Relaxed structures from a DFT study of a free-standing (111) film of 10 cation layers cut from polar orthorhombic (Pca21) HfO2; polar axis c, bare

They can include metastable forms, forms that only their symmetry keeps from distorting, and reference structures, such as a clean host or a free molecule. Many lattices were held, and may come from another functional. Learned potentials proposed many of the starting structures, and made any amorphous part.

A film (40 Hf and 80 O atoms), relaxed in r2SCAN+rVV10:
120
Lattice="7.1084 0 0 3.5377 6.319 0 0 0 42.7" pbc="T T F"
O 1.026 0.053 6.997
O 8.649 5.746 7.092
O 3.542 2.49 7.195
O 6.886 2.568 7.633
Hf 3.438 4.972 7.889
Hf 5.117 1.401 7.996
Hf 1.788 1.648 7.951
Hf 7.207 4.598 8.205
O 3.342 0.301 8.674
O 8.983 3.713 8.751
O 5.168 4.402 8.78
O 6.438 0.13 9.154
O 4.661 2.049 9.886
O 1.55 1.472 9.972
O 7.2 4.599 10.271
Hf 3.46 0.503 10.818
Hf 5.335 3.719 10.893
O 3.371 4.486 10.924
Hf 8.793 3.365 10.998
Hf 7.131 0.289 11.109
O 6.904 2.321 11.578
O 5.417 5.76 11.645
O 5.156 0.128 11.775
O 2.893 2.054 12.06
O 5.102 3.484 12.929
O 8.204 4.051 12.853
O 7.19 0.275 13.244
Hf 6.989 2.499 13.758
O 3.363 0.151 13.884
Hf 8.883 5.712 13.871
Hf 5.205 5.371 13.968
Hf 3.557 2.275 14.051
O 3.331 4.303 14.544
O 5.406 1.444 14.599
O 1.582 2.113 14.715
O 6.429 4.044 15.02
O 4.631 6.035 15.821
O 8.642 5.481 15.894
O 3.611 2.259 16.193
Hf 3.414 4.484 16.722
Hf 1.772 1.384 16.826
O 6.901 2.137 16.839
Hf 5.201 1.047 16.929
Hf 7.088 4.264 17.004
O 6.864 6.29 17.503
O 8.938 3.432 17.554
O 5.117 4.093 17.672
O 9.962 6.033 17.981
O 1.531 1.151 18.849
O 4.625 1.705 18.78
O 7.145 4.246 19.15
Hf 3.41 0.151 19.678
Hf 5.307 3.372 19.785
O 3.326 4.124 19.795
Hf 8.734 3.035 19.887
Hf 3.513 6.252 19.963
O 6.86 1.959 20.46
O 5.362 5.419 20.511
O 8.65 6.081 20.631
O 2.848 1.701 20.939
O 8.158 3.692 21.739
O 5.064 3.138 21.808
O 3.571 6.233 22.11
Hf 6.943 2.139 22.638
Hf 8.84 5.36 22.744
Hf 5.16 5.021 22.845
O 6.859 6.111 22.752
Hf 3.508 1.919 22.918
O 3.284 3.946 23.418
O 5.358 1.088 23.468
O 1.537 1.749 23.59
O 6.382 3.688 23.899
O 4.586 5.678 24.697
O 8.596 5.127 24.767
O 3.565 1.9 25.066
Hf 3.368 4.124 25.591
Hf 1.728 1.027 25.701
O 6.855 1.778 25.714
Hf 5.153 0.69 25.808
Hf 7.04 3.908 25.884
O 1.784 3.075 26.428
O 6.817 5.933 26.384
O 5.068 3.733 26.549
O 9.921 5.674 26.851
O 1.489 0.797 27.727
O 4.577 1.347 27.659
O 7.098 3.885 28.029
Hf 6.897 6.118 28.568
Hf 5.261 3.015 28.665
O 3.279 3.765 28.679
Hf 1.581 2.674 28.76
Hf 3.472 5.893 28.826
O 6.807 1.597 29.326
O 5.31 5.059 29.375
O 8.61 5.711 29.496
O 2.806 1.354 29.825
O 8.095 3.313 30.615
O 5.042 2.774 30.699
O 3.533 5.906 30.977
Hf 6.889 1.77 31.499
Hf 8.798 4.987 31.585
O 6.805 5.76 31.609
Hf 5.095 4.678 31.746
Hf 3.482 1.591 31.82
O 3.223 3.608 32.261
O 5.312 0.714 32.359
O 1.497 1.373 32.482
O 6.34 3.326 32.781
O 8.499 4.753 33.58
O 4.528 5.326 33.579
O 3.53 1.606 33.954
Hf 1.67 0.772 34.492
Hf 5.073 0.193 34.594
O 6.765 1.402 34.597
Hf 3.304 3.826 34.608
Hf 6.857 3.566 34.73
O 6.716 5.736 35.238
O 1.614 2.738 35.289
O 5.034 3.35 35.463
O 9.782 5.349 35.703

A film (40 Hf and 80 O atoms), relaxed in r2SCAN+rVV10:
120
Lattice="7.1084 0 0 3.5377 6.319 0 0 0 42.8" pbc="T T F"
O 8.744 5.216 6.995
O 4.686 6.258 7.194
O 3.513 2.583 7.293
O 7.046 2.537 7.685
Hf 3.363 4.947 7.945
Hf 1.833 1.6 8.037
Hf 5.139 1.878 8.302
Hf 7.32 4.569 8.271
O 3.534 0.338 8.698
O 5.238 4.044 8.745
O 9.02 3.672 9.007
O 6.332 0.194 9.182
O 1.573 1.376 10.051
O 4.558 2.118 10.176
O 7.183 4.648 10.377
Hf 3.462 0.464 10.894
O 3.389 4.522 11.009
Hf 8.809 3.333 11.111
Hf 5.368 3.782 11.065
Hf 7.096 0.287 11.177
O 6.914 2.337 11.64
O 5.408 5.778 11.78
O 5.148 0.146 11.893
O 2.839 2.033 12.194
O 5.103 3.476 13.048
O 8.185 4.066 12.955
O 7.183 0.291 13.333
Hf 6.992 2.498 13.861
O 3.358 0.153 14.023
Hf 8.881 5.719 13.976
Hf 5.195 5.384 14.089
Hf 3.546 2.269 14.161
O 3.325 4.307 14.642
O 5.406 1.447 14.711
O 1.57 2.124 14.837
O 6.416 4.04 15.13
O 4.612 6.045 15.93
O 8.638 5.477 16.001
O 3.605 2.265 16.302
Hf 3.402 4.484 16.829
Hf 1.765 1.389 16.941
Hf 5.194 1.046 17.035
O 6.891 2.139 16.962
Hf 7.079 4.264 17.112
O 6.854 6.292 17.605
O 8.93 3.432 17.666
O 5.107 4.102 17.781
O 9.95 6.032 18.091
O 4.613 1.707 18.886
O 1.522 1.149 18.961
O 7.136 4.249 19.258
Hf 3.4 0.152 19.785
Hf 5.298 3.373 19.892
O 3.316 4.124 19.907
Hf 8.725 3.036 19.997
Hf 3.503 6.252 20.071
O 6.85 1.96 20.567
O 5.354 5.419 20.621
O 8.64 6.083 20.739
O 2.838 1.7 21.047
O 8.147 3.693 21.847
O 5.055 3.136 21.914
O 3.561 6.235 22.217
Hf 6.932 2.139 22.745
Hf 8.83 5.36 22.851
O 6.849 6.111 22.861
Hf 3.499 1.919 23.027
Hf 5.15 5.021 22.95
O 3.274 3.946 23.522
O 5.348 1.087 23.577
O 1.527 1.75 23.696
O 6.37 3.687 24.005
O 4.575 5.678 24.802
O 8.586 5.124 24.873
O 3.555 1.901 25.173
Hf 3.358 4.123 25.697
Hf 1.717 1.027 25.806
O 6.845 1.778 25.82
Hf 5.143 0.69 25.914
Hf 7.03 3.907 25.988
O 1.774 3.075 26.534
O 6.806 5.933 26.487
O 5.058 3.733 26.654
O 9.909 5.674 26.956
O 1.477 0.796 27.831
O 4.566 1.347 27.764
O 7.088 3.886 28.132
Hf 6.887 6.118 28.672
Hf 5.251 3.015 28.769
O 3.268 3.765 28.784
Hf 1.57 2.674 28.864
Hf 3.462 5.893 28.931
O 6.796 1.597 29.429
O 5.3 5.059 29.48
O 8.6 5.711 29.599
O 2.795 1.354 29.928
O 8.084 3.314 30.718
O 5.031 2.774 30.803
O 3.522 5.906 31.081
Hf 6.878 1.77 31.603
Hf 8.787 4.988 31.688
O 6.795 5.761 31.713
Hf 5.085 4.678 31.849
Hf 3.472 1.591 31.922
O 3.212 3.609 32.364
O 5.302 0.715 32.462
O 1.486 1.374 32.585
O 6.33 3.327 32.884
O 8.487 4.755 33.683
O 4.52 5.327 33.683
O 3.519 1.605 34.056
Hf 1.66 0.772 34.596
Hf 5.062 0.194 34.699
O 6.755 1.403 34.702
Hf 3.294 3.826 34.71
Hf 6.847 3.567 34.833
O 6.706 5.737 35.347
O 1.604 2.739 35.389
O 5.023 3.349 35.564
O 9.773 5.349 35.805

A film (40 Hf and 80 O atoms), relaxed in r2SCAN+rVV10:
120
Lattice="7.1084 0 0 3.5377 6.319 0 0 0 42.8" pbc="T T F"
O 4.527 6.112 6.98
O 3.83 2.774 7.214
O 8.64 5.676 7.326
O 6.766 2.557 7.69
Hf 3.448 4.677 7.906
Hf 4.985 1.395 8.072
Hf 1.247 1.309 8.237
Hf 7.175 4.566 8.319
O 3.223 0.334 8.723
O 8.908 3.522 8.827
O 5.157 4.452 8.999
O 6.728 0.286 9.127
O 4.659 2.008 9.981
O 1.555 1.42 10.248
O 7.226 4.625 10.377
Hf 3.432 0.498 10.921
Hf 5.323 3.711 11.012
O 3.332 4.499 10.973
Hf 8.782 3.346 11.118
Hf 7.118 0.265 11.243
O 6.866 2.333 11.687
O 5.411 5.723 11.795
O 5.147 0.122 11.87
O 2.938 2.075 12.182
O 8.199 4.048 12.969
O 5.082 3.49 13.061
O 7.178 0.281 13.36
Hf 6.974 2.507 13.876
O 3.355 0.156 14.006
Hf 8.865 5.716 13.992
Hf 5.196 5.372 14.091
Hf 3.55 2.283 14.176
O 5.398 1.446 14.721
O 3.316 4.312 14.668
O 1.568 2.116 14.831
O 6.423 4.049 15.141
O 4.62 6.041 15.945
O 8.629 5.486 16.015
O 3.6 2.266 16.318
Hf 3.402 4.491 16.844
Hf 1.76 1.39 16.947
O 6.888 2.143 16.964
Hf 5.189 1.053 17.052
Hf 7.077 4.27 17.128
O 6.853 6.296 17.624
O 8.926 3.438 17.676
O 5.105 4.1 17.794
O 9.948 6.038 18.104
O 4.613 1.71 18.903
O 1.519 1.155 18.971
O 7.133 4.253 19.273
Hf 3.397 0.157 19.8
Hf 5.295 3.378 19.907
O 3.314 4.129 19.918
Hf 8.722 3.04 20.009
Hf 10.609 6.257 20.086
O 6.848 1.965 20.582
O 5.351 5.425 20.634
O 8.638 6.087 20.753
O 2.835 1.706 21.061
O 5.052 3.142 21.929
O 8.145 3.697 21.86
O 3.558 6.239 22.232
Hf 6.93 2.144 22.76
Hf 8.828 5.365 22.866
O 6.846 6.116 22.875
Hf 3.496 1.924 23.041
Hf 5.148 5.026 22.966
O 3.272 3.951 23.538
O 5.345 1.093 23.591
O 1.525 1.755 23.711
O 6.368 3.693 24.02
O 4.573 5.683 24.818
O 8.584 5.13 24.888
O 3.553 1.906 25.188
Hf 3.356 4.129 25.712
Hf 1.716 1.032 25.821
O 6.843 1.783 25.835
Hf 5.141 0.695 25.929
Hf 7.028 3.913 26.004
O 1.772 3.08 26.55
O 6.804 5.938 26.503
O 5.055 3.739 26.67
O 9.907 5.679 26.972
O 1.475 0.801 27.847
O 4.564 1.353 27.779
O 7.086 3.891 28.148
Hf 6.885 6.123 28.688
Hf 5.249 3.021 28.784
O 3.266 3.77 28.801
Hf 1.568 2.679 28.88
Hf 3.46 5.899 28.947
O 6.794 1.603 29.445
O 5.298 5.064 29.496
O 8.598 5.717 29.615
O 2.793 1.359 29.944
O 8.081 3.32 30.733
O 5.029 2.778 30.819
O 3.52 5.912 31.097
Hf 6.876 1.775 31.618
Hf 8.785 4.993 31.704
O 6.793 5.766 31.728
Hf 3.47 1.596 31.938
Hf 5.083 4.684 31.864
O 3.21 3.615 32.379
O 5.3 0.72 32.478
O 1.484 1.379 32.6
O 6.328 3.333 32.899
O 8.485 4.76 33.699
O 4.517 5.332 33.698
O 3.517 1.61 34.071
Hf 1.658 0.777 34.611
Hf 5.06 0.199 34.714
O 6.753 1.408 34.715
Hf 3.291 3.831 34.724
Hf 6.845 3.573 34.848
O 1.602 2.744 35.404
O 6.704 5.743 35.361
O 5.021 3.354 35.578
O 9.771 5.354 35.82
